First-principles data

With rVV10, we obtain for ScInSnF6 (P3) an electron band mass of 0.78 m_e. With r2SCAN+rVV10, we obtain for tin titanium oxide (SnTiO₃) (P2₁/m, monoclinic) (remark: doubtful) an electron band mass of 3.04 m_e. With SCAN+rVV10, we obtain for Na2Pb2S3 (C2/m) an electron band mass of 0.48 m_e. With SOGGA, we obtain for hafnium titanium tin sulfide (Hf₂TiSnS₈) (P2/m, monoclinic) (remark: doubtful: the gap is so narrow that the bands may be inverted) an electron band mass of 0.47 m_e. Calculations on Sn2SiTe2SeS (Cm) with HLE17 yield an electron band mass of 0.47 m_e. Calculations on MnAs₂F₁₂ (P1̄, triclinic) with hybrid DFT (HSE06) yield an electron band mass of 0.78 m_e. Calculations on lead tin mercury sulfide (Pb₂Sn₂HgS₅) (Cm, monoclinic) with DFT (LDA) yield an electron band mass of 0.29 m_e. Calculations on an atomically thin sheet of indium gallium selenide (InGa₃Se₄) (Cm, monoclinic) (2L) with HISS yield an electron band mass of 0.16 m_e. With rev-vdW-DF2, we obtain for indium gallium selenide (InGaSe₂) (P3m1, trigonal) (remark: doubtful: the gap is so narrow that the bands may be inverted) an electron band mass of 0.06 m_e. With DFT (LDA), we obtain for tin tungsten molybdenum sulfide (Sn₂WMo₂S₁₀) (Cm, monoclinic) (remark: doubtful: the gap is so narrow that the bands may be inverted) an electron band mass of 1.10 m_e. Calculations on Hf2PtS3Se3 (Cm) with DFT (LDA) yield an electron band mass of 0.42 m_e. With PBEsol+D3(BJ), we obtain for barium strontium sulfide (BaSr₃S₄) (P4/mmm, tetragonal) (remark: doubtful) an electron band mass of 0.40 m_e.